DFT results

formula  case  method  remark  Pt 4f7/2 core-level binding energy relative to E_F (calibrated against one experimental peak) [eV]  Pt 4f7/2 core-level shift with respect to the substrate line [eV]
clean Pt(111)  surface Pt atom (bonded to 9 Pt, and to S of the adsorbate; 0.1 Å above the adsorbate-free surface's top heavy atom) beside intact adsorbed EtSH, surface concentration Γ = 0.94 nm⁻²  PBEsol ΔSCF on r²SCAN+rVV10 geometries  its lab check passed, but had no case like this  71.49  0.42